- Hf2FeAg [P4/mmm]: DFT-r2SCAN resistivity times mean free path along worst axis 20.6 ×10⁻¹⁶ Ω m²
- Na2Cr2SiSe6 [C2/m]: DFT-r2SCAN energy of formation -0.9 eV/atom
- SnAt2 [P6_3mc]: r²SCAN + SOC valence spin splitting 4 meV, valence spin splitting coefficient α 0.26 eV Å, conduction spin splitting 2 meV, conduction spin splitting coefficient α 0.24 eV Å
- SrGaF5 [P212121]: DFT-r2SCAN mean electron mass 0.58 m_e